{"formula": "fergusonite lanthanum orthoniobate", "xc": "r2SCANh", "total magnetic moment per atom [μB per atom]": 0.00}
{"formula": "Be4NiO3", "sg": "P-4m2", "xc": "DFT (r2SCAN)", "total magnetic moment per atom [μB per atom]": 0.00}
{"formula": "PtInS4", "sg": "R-3m", "xc": "r2SCAN+rVV10", "total magnetic moment per atom [μB per atom]": 0.00}
{"formula": "CuMgMo2N2", "sg": "P6_3/mmc", "xc": "DFT (r2SCAN)", "remark": "the magnetic order is undecided", "total magnetic moment per atom [μB per atom]": 0.00}
{"formula": "CaCo2B2N", "sg": "I4/mmm", "xc": "DFT (r2SCAN)", "total magnetic moment per atom [μB per atom]": 0.00}
{"formula": "Co2O(PO4)", "sg": "P4122", "xc": "r2SCAN+U", "total magnetic moment per atom [μB per atom]": 0.00}
{"formula": "copper(II) oxide", "sg": "C2/c", "xc": "r2SCAN+U", "total magnetic moment per atom [μB per atom]": 0.00}
{"formula": "ordered CoPdSn0.25Ge0.75", "sg": "Amm2", "xc": "DFT (r2SCAN)", "total magnetic moment per atom [μB per atom]": 0.00}
{"formula": "Li3Fe4As3P", "sg": "P4mm", "xc": "DFT (r2SCAN)", "total magnetic moment per atom [μB per atom]": 0.00}
{"formula": "BaY2WTe6", "sg": "P2_1/m", "xc": "DFT (r2SCAN)", "total magnetic moment per atom [μB per atom]": 0.00}
{"formula": "Cd5Mn2Fe8Ga6S28", "sg": "I-42m", "xc": "DFT (r2SCAN)", "remark": "the magnetic order is undecided", "total magnetic moment per atom [μB per atom]": 0.20}
{"formula": "Sn3BN5", "sg": "P2/m", "xc": "DFT (r2SCAN)", "total magnetic moment per atom [μB per atom]": 0.00}
{"formula": "Ti2RuO6", "sg": "P4_2/mnm", "xc": "DFT (r2SCAN)", "total magnetic moment per atom [μB per atom]": 0.00}
{"formula": "Ge2B2O7", "sg": "C2/m", "xc": "DFT (r2SCAN)", "total magnetic moment per atom [μB per atom]": 0.00}
{"formula": "B2 PdAl", "sg": "Pm-3m", "xc": "DFT (r2SCAN)", "total magnetic moment per atom [μB per atom]": 0.00}
{"formula": "Sc2Co2Ru2SnSb", "sg": "P4mm", "xc": "DFT (r2SCAN)", "total magnetic moment per atom [μB per atom]": 0.00}
{"formula": "Na2ZrI6", "sg": "P-31m", "xc": "r2SCAN+rVV10", "total magnetic moment per atom [μB per atom]": 0.00}
{"formula": "NdTcAsO", "sg": "P4/nmm", "xc": "DFT (r2SCAN)", "remark": "4f moments left out; the magnetic order is undecided", "total magnetic moment per atom [μB per atom]": 0.19}
{"formula": "BaCuZnGe2", "sg": "I-4m2", "xc": "r2SCAN+rVV10", "total magnetic moment per atom [μB per atom]": 0.00}
{"formula": "LaAl4Si3", "sg": "P-3", "xc": "DFT (r2SCAN)", "total magnetic moment per atom [μB per atom]": 0.00}
{"formula": "CuAlSn2", "sg": "Cmce", "xc": "DFT (r2SCAN)", "total magnetic moment per atom [μB per atom]": 0.00}
{"formula": "CsNa2Sc2TiSe6", "sg": "P-3m1", "xc": "DFT (r2SCAN)", "remark": "the magnetic order is undecided", "total magnetic moment per atom [μB per atom]": 0.08}
{"formula": "TiNb2Fe2Ru2Ga", "sg": "P-4m2", "xc": "DFT-PBEsol", "remark": "the magnetic order is undecided", "total magnetic moment per atom [μB per atom]": 0.00}
{"formula": "VMoF8", "sg": "P-1", "xc": "r2SCAN+U+rVV10", "remark": "the magnetic order is undecided", "total magnetic moment per atom [μB per atom]": 0.00}
{"formula": "Lu7ZrFe8C8", "sg": "P-4m2", "xc": "DFT (r2SCAN)", "total magnetic moment per atom [μB per atom]": 0.00}
{"formula": "Ti8Co2CuC8", "sg": "P4/nmm", "xc": "DFT (r2SCAN)", "total magnetic moment per atom [μB per atom]": 0.00}
{"formula": "Mn2PN3", "sg": "Cmc2_1", "xc": "DFT (r2SCAN)", "total magnetic moment per atom [μB per atom]": 0.00}
{"formula": "HgReO3", "sg": "P4/nmm", "xc": "r2SCAN+rVV10", "total magnetic moment per atom [μB per atom]": 0.00}
{"formula": "Cs20P6SI14", "sg": "P-3", "xc": "DFT (r2SCAN)", "total magnetic moment per atom [μB per atom]": 0.00}
{"formula": "CuZnV2O6", "sg": "P-1", "xc": "r2SCAN+U", "remark": "the magnetic order is undecided", "total magnetic moment per atom [μB per atom]": 0.00}
{"formula": "Cu3Zn3In", "sg": "P4/nmm", "xc": "DFT (r2SCAN)", "total magnetic moment per atom [μB per atom]": 0.00}
{"formula": "nickel(II) thiocyanate", "sg": "C2/m", "xc": "r2SCAN+rVV10", "total magnetic moment per atom [μB per atom]": 0.00}